Calculated properties

La3Y2NpN6 (C2/m, No. 12)
functional: HSE06 hybrid DFT
calculated band gap: 0.00 eV